When P on Si's site next to interstitial H in beta-Si3N4 in P63/m (net spin 0 μB at charge +2 and 1 μB at charge +1, in a metastable form at charge +2) is calculated with HISS + one-dimensional multiphonon theory with HSE06 coupling (remark: a lower electronic state was found; it has rearranged away from the named sites; one charge is never the lowest (negative U); the pair isn't bound at some charges; the carrier changes its orbital on the way; one vibration describes it poorly; such values missed their lab check badly, and real capture can be far faster), the hole capture cross section by direct multiphonon emission at room temperature for the defect in charge state +1 is 2.3e-21 cm².
When Tc replacing Hf in monoclinic HfO2 in No. 14 (total spin moment of 2 μB in the +1 charge state and 3 μB in the 0 charge state) is calculated with r2SCAN + one-dimensional multiphonon theory with HSE06 coupling (remark: from an extrapolated curve; other routes probably dominate; depends on where the coupling is taken; such values missed their lab check badly, and real capture can be far faster), the direct nonradiative multiphonon electron capture cross section at room temperature, initial charge state +1 is 9.5e-21 cm².
We ran HISS + one-dimensional multiphonon theory with HSE06 coupling on Ir_{Si} in 4H-silicon carbide (at the h site of Si, total magnetic moment 2 μ_B for q = -1 and 3 μ_B for q = -2) (remark: such values missed their lab check badly, and real capture can be far faster) and found that its direct nonradiative multiphonon electron capture cross section at room temperature, initial charge state -1 is 2.5e-17 cm².
We ran HSE06 + one-dimensional multiphonon theory on Ga on N's site in wurtzite GaN in P63mc (net spin 1 μB at charge +3 and 2 μB at charge +2, in a metastable form at charge +2) (remark: one charge is never the lowest (negative U); one vibration describes it poorly; from an extrapolated curve; the repulsion is overstated; such values missed their lab check badly, and real capture can be far faster) and found that its hole capture cross section by direct multiphonon emission at room temperature for the defect in charge state +2 is 3.4e-18 cm², its hole capture cross section by direct multiphonon emission at 150 K for the defect in charge state +2 is 2.4e-19 cm², its hole capture cross section by direct multiphonon emission at 450 K for the defect in charge state +2 is 1.1e-17 cm², its hole capture coefficient C_p at room temperature by direct multiphonon capture, initial charge state +2 is 3.4e-11 cm³/s and its local Arrhenius activation energy of the cross-section for capturing a hole at charge +2, near 300 K is 0.08 eV.
When a substitutional vanadium impurity in diamond cubic silicon (spin state with total moment 1 μB for defect charge 0 and 2 μB for defect charge -1) is calculated with DD-r2SCAN + one-dimensional multiphonon theory with HSE06 coupling (remark: the spin is unsure; other routes probably dominate; such values missed their lab check badly, and real capture can be far faster), the hole capture cross section by direct multiphonon emission at room temperature for the defect in charge state -1 is 3.3e-21 cm².
When O_{i} in IGZO in P2/m (no cation disorder, net spin moment per supercell 1 μB in charge state -1 and 0 μB in charge state -2) is calculated with HISS + one-dimensional multiphonon theory with HSE06 coupling (remark: one charge is never the lowest (negative U); from an extrapolated curve; other routes probably dominate; such values missed their lab check badly, and real capture can be far faster), the hole capture cross section by direct multiphonon emission at room temperature for the defect in charge state -2 is 3.9e-20 cm².